First-principles data

As1 Bi3 Se6 (R3m, no. 160), -1% (0001) biaxial strain by SevenNet-0+D3(BJ) (machine-learned potential) => lowest zone-center optical phonon frequency (negative if imaginary) -35.49 cm-1
Cl1 F2 Rb1 (R-3m, no. 166) by GGA-PBEsol => lowest zone-center optical phonon frequency (negative if imaginary) 65.42 cm-1, one-third of the trace of the high-frequency dielectric tensor 2.060, zero-frequency electronic refractive index (directional average) 1.435, extraordinary minus ordinary refractive index 0.235